Tb2PtSn [P21/m] by DFT-r2SCAN -> ρ_calc 10.40 g/cm3, energy relative to competing phases 9 meV per atom, density of states at the Fermi level 0.31 per eV per atom
BaPtSn2 intermetallic [Cmcm] by DFT-r2SCAN -> ρ_calc 8.58 g/cm3, energy relative to competing phases -1 meV per atom, cohesive energy 4.38 eV/atom, density of states at the Fermi level 0.37 per eV per atom
As2Ba2La5S2Se3 [I4/mmm] by DFT-PBEsol -> ρ_calc 5.88 g/cm3, energy relative to competing phases 45 meV per atom, density of states at the Fermi level 0.34 per eV per atom
LaNdO3 (lanthanum neodymium oxide) [R3c] by DFT-r2SCAN -> ρ_calc 6.42 g/cm3, energy relative to competing phases 47 meV per atom
LuNi8Pd10ScTi4 [P4mm] by DFT-r2SCAN -> ρ_calc 9.79 g/cm3, energy relative to competing phases 55 meV per atom, cohesive energy 4.99 eV/atom, density of states at the Fermi level 0.23 per eV per atom
pyrochlore Mn2O7Y2 by DFT-r2SCAN -> ρ_calc 5.47 g/cm3, energy relative to competing phases -76 meV per atom, cohesive energy 6.09 eV/atom
AgSbO3 [Pmma] by SCAN -> ρ_calc 7.07 g/cm3
Ni2Pd3Be3 [P4/mmm] by DFT-r2SCAN -> ρ_calc 8.85 g/cm3, energy relative to competing phases 53 meV per atom, cohesive energy 4.53 eV/atom, density of states at the Fermi level 0.43 per eV per atom
Hf7Ta14CuC14 (hafnium tantalum copper carbide) [R-3], no spin by DFT-r2SCAN -> ρ_calc 13.94 g/cm3, cohesive energy 8.14 eV/atom, density of states at the Fermi level 0.234 per eV per atom
AsIrKPtSi [Imm2] by DFT-r2SCAN -> ρ_calc 8.12 g/cm3, energy relative to competing phases 144 meV per atom, cohesive energy 4.77 eV/atom, density of states at the Fermi level 0.28 per eV per atom
TaVNi intermetallic [Cmcm] by DFT-r2SCAN -> ρ_calc 11.58 g/cm3, energy relative to competing phases 29 meV per atom, cohesive energy 5.96 eV/atom, density of states at the Fermi level 0.88 per eV per atom
Mo2FeB2 (molybdenum iron boride) [P4/mbm] by DFT-r2SCAN -> ρ_calc 8.50 g/cm3, energy relative to competing phases -34 meV per atom, cohesive energy 6.10 eV/atom, density of states at the Fermi level 0.38 per eV per atom; vs experimental value: density 8.441 g/cm³
PdAg2 [C2/m] by DFT-r2SCAN -> ρ_calc 10.89 g/cm3, energy relative to competing phases 7 meV per atom, cohesive energy 3.35 eV/atom, density of states at the Fermi level 0.29 per eV per atom
Ti4MoN5 (titanium molybdenum nitride) [I4/m] by DFT-r2SCAN -> ρ_calc 6.19 g/cm3, energy relative to competing phases 47 meV per atom, cohesive energy 6.45 eV/atom, density of states at the Fermi level 0.40 per eV per atom
Y2ThNi2 intermetallic [C2/m] by DFT-r2SCAN -> ρ_calc 7.65 g/cm3, energy relative to competing phases 1 meV per atom, cohesive energy 5.02 eV/atom, density of states at the Fermi level 0.78 per eV per atom
BaHgSe2 [I4/mcm] by r²SCAN+rVV10 -> ρ_calc 6.51 g/cm3, energy relative to competing phases 39 meV per atom, cohesive energy 3.42 eV/atom